Simulation summary

| Crystal | Symmetry | System | Theory | Remark | Result |
|---|---|---|---|---|---|
| AlCl3 adsorbed on Al-terminated Al3Ta(110) precovered with 17.2 Al per nm² | - | 1.4 nm² cell | rev-vdW-DF2 | this method missed its lab check on clean surfaces | chemisorption or physisorption energy (negative if bound) -1.21 eV; change in adsorbate binding energy from the clean surface (positive = weakened, negative = strengthened) 1.11 eV |
| amorphous Ga-Zn oxide (Ga:Zn = 1:5) | - | O atom (bonded to 2 Ga and 2 Zn; 3.48 Å from the defect) at an O vacancy (charge +2; the missing O was bonded to 1 Ga and 2 Zn; nearest metals Ga at 1.8 Å, Zn at 2.1 Å, Zn at 2.5 Å, Zn at 3.2 Å and Zn at 3.6 Å) | LAK on r2SCAN geometries | such values missed their lab check; a learned potential made the glass | ¹⁷O quadrupolar coupling constant C_Q 2.29 MHz |
| a 4-layer stack of GaSe in AbbA CaaC AbbA BccB stacking | - | sites lettered from the bottom, anions in capitals | DFT (LDA) | not checked against measurements; the LDA lacks long-range dispersion | interlayer binding energy per van der Waals gap 8.88 meV/Å² |
| amorphous indium-zinc oxide (1:3 In:Zn) | - | O atom (bonded to 1 In and 2 Zn; to 1 In and 3 Zn without the defect; 3.62 Å from the defect) at an O vacancy (charge +2; the missing O was bonded to 4 Zn; nearest metals Zn at 1.5 Å, Zn at 1.9 Å, Zn at 2.8 Å, Zn at 2.9 Å and Zn at 3.0 Å) | LAK on r2SCAN geometries | such values missed their lab check; a learned potential made the glass; includes a lasting rearrangement of the glass; the sign means little, as η is near 1 | ¹⁷O quadrupolar coupling constant C_Q -3.26 MHz |
| luzonite Ga0.75Al0.25As | #215 | Au_Al, ordered alloy | hybrid DFT (HSE06) | - | zero-phonon energy for electron capture at a centre of charge -1 0.85 eV; reorganization energy for electron capture by the q = -1 defect 0.18 eV; average phonon energy for electron capture in charge state -1 20 meV; Huang–Rhys factor S (lower bound, electron capture, q = -1) 9.0; classical barrier for nonradiative electron capture in the -1 charge state 0.62 eV; emission maximum assuming radiative electron capture by a center of charge -1 0.67 eV |
| bare Au(111) substrate | - | ordered monolayer of the sulfonic acid C10H5F17O3S (R-SO3H → RSO3* + ½ H2, R = 1H,1H,2H,2H-perfluorodecyl), 3.43 molecules/nm², 1 per cell | r2SCAN+rVV10 on rev-vdW-DF2 geometries | not checked against measurements; without the herringbone reconstruction | per-molecule reaction energy ΔE_r (from the uncoated surface and gaseous reactant, ΔE_r < 0 favorable) -1.20 eV; work function Φ of the uncoated substrate 5.28 eV |
| aqueous cleavage of the Ge-H bond of Ge(GeH3)3-H (a cluster model of germanium) by F⁻ with NH4⁺ | - | microsolvated by 3 additional H2O, c(preassociated etchant) = 1 mol/L, direct path without an adduct | ωB97M-V/C-PCM//B3LYP-D4 | this method missed its lab check; the change with temperature is unreliable; ωB97M-V's barriers for Ge and SiGe are far above those from measured etch rates | log10 of the Eyring rate constant per bond (s⁻¹) at 80 °C and 1 M preassociated etchant -12.0 |
| Si | - | nearest-neighbor Se_Si–B_Si pair, charge 0, spin 1/2, about Cs symmetry, nucleus: Se with 1 B at 2.38 Å and 3 Si at 2.51 to 2.54 Å, part of the defect, 2.53 Å from the atom with the most spin | hybrid DFT (HSE06) | probably depends on the cell's size; the isotropic part lacks core polarization; in a test radical the isotropic part was over 25% off the all-electron value | selenium-77 isotropic hfcc 1587 MHz; anisotropic ⁷⁷Se hyperfine coupling constant b (A∥ = a + 2b) 2.45 MHz |
| amorphous indium-zinc oxide (2:1 In:Zn) | - | In atom (bonded to 6 O at 2.08 to 2.29 Å), non-defective cell, melt-quench realization 3 | r2SCAN with semicore states | such values missed their lab check, which had only other elements; a learned potential made the glass | ¹¹⁵In NMR quadrupolar coupling parameter C_Q -173 MHz |
| the reaction CH3CH2OH* → CH3CH2O* + H* on Ir(111) precovered with 2.9 PF3 per nm² | - | 1.03 nm² cell | harmonic transition-state theory on rev-vdW-DF2 | this method missed its lab check on clean surfaces' barriers; any barrier to entering the layer is left out | base-10 logarithm of the reaction probability per incident gas molecule at 300 °C, if not blocked by the layer -1.7 |
| amorphous oxide with a metal composition of In:Ga:Zn = 10:1:1 | - | In atom (bonded to 6 O; 3.33 Å from the defect) at an O vacancy with one H 2.5 Å away (charge -1; as H on metal; the missing O was bonded to 3 In and 1 Ga; the metals nearest to the vacant site are Ga at 1.6 Å, In at 2.1 Å, In at 2.2 Å, In at 2.4 Å and In at 3.6 Å) | DFT (r2SCAN) | not checked against measurements; a learned potential made the glass; the structure isn't a minimum in HSE06; metals trap two of the electrons, and in HSE06 such forms are almost never as stable as charge +1; without the cell's charged background, about 0.2 eV higher per unit of positive charge; with the core hole its sign may differ | initial-state ΔBE(In 1s) vs. the In mean in the defect-free film 0.24 eV; initial-state indium 1s core-electron binding energy minus that of the same atom without the defect 0.04 eV |
| WCl5 adsorbed on the clean m-HfO2(001) surface | - | adsorbed as the whole molecule, 0.95 per square nanometre | RPBE-D3//r2SCAN+rVV10 | not checked against measurements; the surface is metastable, as it has a lower form; at best metastable, as a reacted form is lower in r2SCAN+rVV10 | E_slab+ads − E_slab − E_ads,free -2.66 eV |
| single-silanol-terminated (101) surface of α-cristobalite SiO2 with a hydroxyl density of 4.9 nm⁻² | - | etch step (*O)SiCl3 + Cl2(g) → *OCl + SiCl4(g) (Cl2 breaking the last Si-O back bond; once the site has reacted with 2 HCl), cell area 1.63 nm² | HSE06-D3(BJ)//r2SCAN+rVV10 with a CCSD(T) cluster correction | not checked against measurements | reactant adsorption energy (negative if bound) -0.28 eV; ΔE_rxn with reactants and products at infinite separation 1.63 eV; reaction energy from separated reactants to adsorbed products 1.26 eV; desorption energy of the gas-phase product 0.38 eV |
| Cu2Al3 | #164 | free-standing [0001] NW (diameter 0.43 nm), wire stoichiometry Al3Cu2, 5 atoms in the 1D unit cell | RPBE on rescaled r2SCAN geometries | not checked against measurements | E − E_bulk per atom at 0 K 1.014 eV per atom; energy relative to bulk, normalised to the nominal surface area (T = 0 K) 1.16 J m⁻² |
| amorphous oxide with a metal composition of In:Ga:Zn = 1:1:2 | - | In atom (with a share of the trapped electrons; neighbours O at 2.13, 2.18, 2.24 and 2.39 Å; nearest metal Ga at 2.73 Å; 1.68 Å from the defect) at an O vacancy (charge 0; the missing O was bonded to 2 In and 1 Ga; nearest metals Ga at 1.5 Å, In at 1.7 Å, In at 2.2 Å, Ga at 3.3 Å and Ga at 3.5 Å) | LAK on r2SCAN geometries | such values missed their lab check, which had only other elements; a learned potential made the glass | ¹¹⁵In NMR quadrupolar coupling parameter C_Q -237 MHz; quadrupolar asymmetry parameter η_Q 0.25 |
| β-Si3N4(0001) with a NH2 coverage of 6.0 nm⁻² and a NH coverage of 6.0 nm⁻² | - | etch step (*N)2SiF2 + H(g) → (*N)SiF2• + *NH (H• breaking the Si-N back bond, from the N side; once the site has reacted with 1 HF; the site also has a dative bond to *NH2), 1.50 nm² supercell | r2SCAN+rVV10 | not checked against measurements | adsorption energy before reaction (negative if bound) -0.16 eV |